Calculated properties

Compound  Symmetry  Case  Theory  Formation enthalpy [eV per atom]  lab value
CdBi2  Pnnm  -  r2SCAN  0.08  -
LaCd₆  I4/mmm  treated as non-magnetic  r2SCAN  -0.22  -
ordered CdTe₀.₂S₀.₈  I-4m2  -  HSE06  -0.71  -
ZrTaOs  P4/nmm  -  r2SCAN  -0.39  -
LiCd₂InTe₄  I-42m  -  r²SCAN+rVV10  -0.63  -
Ga₂Te₃  Cc  -  r²SCAN+rVV10  -0.38  Ga2Te3 (α, F-43m): formation enthalpy = -239 kJ/mol
CdSc₂O₄  Fd-3m  -  r2SCAN  -3.11  -
enargite-type Cu₃PS₄  -  -  r²SCAN+rVV10  -0.38  -
HgSH  P21/c  -  r²SCAN+rVV10  -0.13  -
ZnGaPS  R3m  -  HSE06  -0.72  -
rocksalt ScBi  -  -  r²SCAN+rVV10  -0.86  -
BaCaV₂O₇  Pnma  -  r²SCAN+U  -2.94  -